First-principles data

Q: What does DFT-r2SCAN give for CaZn2TeO6 (R3)?
A: The spontaneous polarisation is 49.1 μC cm⁻², the upper bound on the polarization switching barrier is 38.7 meV/atom, the potential-well depth of the polar phase (upper limit) is -13.2 meV/atom, the upper limit of the intrinsic coercive field is 31.6 MV/cm and the E$_{nonpolar}$ − E$_{polar}$ is -13.2 meV/atom.

Q: What does DFT-r2SCAN give for monoclinic WO$_{2}$(TeO$_{3}$) (Cc, No. 9)?
A: The spontaneous polarisation is 64.6 μC cm⁻², the upper bound on the polarization switching barrier is 17.1 meV/atom, the potential-well depth of the polar phase (upper limit) is 17.1 meV/atom, the upper limit of the intrinsic coercive field is 4.7 MV/cm and the E$_{nonpolar}$ − E$_{polar}$ is 17.1 meV/atom.

Task: estimate the r²SCAN+rVV10 result for orthorhombic Ca$_{2}$MgAs$_{2}$ (Cmc2$_{1}$, No. 36).
Answer: spontaneous polarisation 13.2 μC cm⁻², upper bound on the polarization switching barrier 71.4 meV/atom, potential-well depth of the polar phase (upper limit) 71.4 meV/atom, upper limit of the intrinsic coercive field 63.3 MV/cm and E$_{nonpolar}$ − E$_{polar}$ 71.4 meV/atom

Task: estimate the r²SCAN+U result for triclinic Bi$_{2}$MnCrO$_{6}$ (P1, No. 1).
Answer: spontaneous polarisation 87.1 μC cm⁻² and upper bound on the polarization switching barrier 59.3 meV/atom